DFT results

compound	symmetry	theory	remark	energy of formation [eV/atom]	expt.
orthorhombic CsRbY2Cd2N4	P222	optB88-vdW	-	-0.57	-
HfScW2VMo	Cm	AM05	doubtful: it includes the strain energy of another functional's geometry	-0.01	-
Tl2VCS	P-6m2	GGA-PBE	-	0.28	-
BaPbHf2O6	P4/mmm	GGA-PBE	doubtful: it includes the strain energy of another functional's geometry	-3.03	-
orthorhombic ordered Ge0.5Si0.5O2	C2221	vdW-DF2	-	-2.09	-
monoclinic ordered NiGe0.5Si0.5	P21/m	GGA-PBE	-	-0.40	-
rhombohedral SrZrO2	R3m	r²SCAN	-	-2.62	-
BaSnS2	P21/c	SevenNet-0 (machine-learned potential)	-	-1.32	-
R-manganese(IV) oxide	-	GGA-PBEsol	not the ground state	-1.74	formation enthalpy = -520.1 kJ/mol (orthorhombic, 298 K)
orthorhombic Ti2HgSn	Pmmm	GGA-PBE	doubtful: it includes the strain energy of another functional's geometry	-0.14	-
HfNbZr4Ti2Si8	Pm	LAK	doubtful: it includes the strain energy of another functional's geometry	-0.79	-
chalcopyrite lithium selenogallate	-	GGA-PBEsol	-	-0.88	-